DFT results

4H-SiC [P63mc], vanadium (V, which isn't a vacancy) on Si's site next to interstitial H, 4H polytype, charge +1, C1 but nearly Cs symmetry, local vibrational mode: the 2nd highest of 2 | r2SCAN (remark: may lie within the host's longitudinal optical band) | share of the mode's kinetic energy (on the defect's H) 0.39 | share of the mode's kinetic energy (on a C 1.09 Å from the defect's H) 0.33 | angle of the motion from the c axis (for the defect's H) 70 degrees
alpha-quartz SiO2 [P3221], B on Si's site next to Mg on Si's site, charge 0, C1 symmetry, local vibrational mode: the 2nd highest of 4 | r2SCAN | share of the mode's kinetic energy (on the defect's B) 0.50 | share of the mode's kinetic energy (on an O 1.36 Å from the defect's B, the higher in share of 2 such) 0.16 | share of the mode's kinetic energy (on an O 1.38 Å from the defect's B) 0.11 | share of the mode's kinetic energy (on an O 1.36 Å from the defect's B, the lower in share of 2 such) 0.11 | angle of the motion from the c axis (for the defect's B) 66 degrees
diamond cubic Si [Fd-3m], N on Si's site next to interstitial F, charge 0, C1 but nearly Cs symmetry, local vibrational mode: the 3rd highest of 3 | r2SCAN | share of the mode's kinetic energy (on the defect's N) 0.78 | share of the mode's kinetic energy (on a Si 1.84 Å from the defect's N) 0.11 | share of the mode's kinetic energy (on a Si 1.83 Å from the defect's N) 0.05 | share of the mode's kinetic energy (on a Si 1.82 Å from the defect's N) 0.04 | angle of the motion from a ⟨111⟩ direction (for the defect's N) 22 degrees
beta-Si3N4 [P63/m], B on Si's site, charge -1, Cs symmetry, local vibrational mode: the 3rd highest of 3, mostly of atoms other than the defect's B, in a phonon gap | r2SCAN (remark: may lie within the host's longitudinal optical band) | share of the mode's kinetic energy (on an N 1.63 Å from the defect's B, the higher in share of 2 such) 0.28 | share of the mode's kinetic energy (on an N 1.63 Å from the defect's B, the lower in share of 2 such) 0.26 | share of the mode's kinetic energy (on a nearby Si, the highest in share of 3 such) 0.12 | share of the mode's kinetic energy (on a nearby Si, the 2nd highest in share of 3 such) 0.05 | share of the mode's kinetic energy (on a nearby Si, the 3rd highest in share of 3 such) 0.05
monoclinic HfO2, Ba_Hf-N_O complex, charge -1, at a 3-fold site of O, C1 symmetry, local vibrational mode: the only one, mainly a stretch of O-N | r2SCAN | share of the mode's kinetic energy (on the defect's N) 0.63 | share of the mode's kinetic energy (on an O 1.50 Å from the defect's N) 0.31
alpha-Al2O3, C_Al-Mg_Al complex, charge 0, C1 symmetry, local vibrational mode: the highest of 3, mainly a stretch of O-C | r2SCAN | share of the mode's kinetic energy (on the defect's C) 0.74 | share of the mode's kinetic energy (on an O 1.27 Å from the defect's C) 0.19 | share of the mode's kinetic energy (on an O 1.30 Å from the defect's C) 0.04 | angle of the motion from the c axis (for the defect's C) 88 degrees
InGaZnO4 [P2/m], Si on Ga's site next to a vacancy of Zn, Ga and Zn ordered in rows, charge -1, C1 symmetry, local vibrational mode: the 4th highest of 4 | r2SCAN | share of the mode's kinetic energy (on an O 1.67 Å from the defect's Si) 0.40 | share of the mode's kinetic energy (on the defect's Si) 0.29 | share of the mode's kinetic energy (on an O 1.68 Å from the defect's Si) 0.13 | share of the mode's kinetic energy (on an O 1.62 Å from the defect's Si) 0.05 | share of the mode's kinetic energy (on an O 1.65 Å from the defect's Si) 0.05
wurtzite GaN [P63mc], Li on Ga's site next to Sn on Ga's site, charge 0, C1 symmetry, local vibrational mode: the highest of 5, mostly of atoms other than the defect's Li, in a phonon gap | r2SCAN | share of the mode's kinetic energy (on an N 1.98 Å from the defect's Li) 0.29 | share of the mode's kinetic energy (on an N 1.99 Å from the defect's Li) 0.28 | share of the mode's kinetic energy (on an N 1.97 Å from the defect's Li) 0.20
monoclinic Ga2O3, N_O-V_Ga complex, charge +4, at a 4-fold site of Ga and a 4-fold site of O, C1 but nearly Cs symmetry, local vibrational mode: the highest of 3, mainly a stretch of O-N | r2SCAN | share of the mode's kinetic energy (on the defect's N) 0.70 | share of the mode's kinetic energy (on an O 1.24 Å from the defect's N) 0.23 | share of the mode's kinetic energy (on an O 1.26 Å from the defect's N, the higher in share of 2 such) 0.03 | share of the mode's kinetic energy (on an O 1.26 Å from the defect's N, the lower in share of 2 such) 0.03
c-In2O3, Al_In-H_i complex, charge +1, C1 symmetry, local vibrational mode: the highest of 4, mainly a stretch of O-H | r2SCAN | share of the mode's kinetic energy (on the defect's H) 0.94 | share of the mode's kinetic energy (on an O 0.98 Å from the defect's H) 0.06 | angle of the motion from a ⟨111⟩ direction (for the defect's H) 11 degrees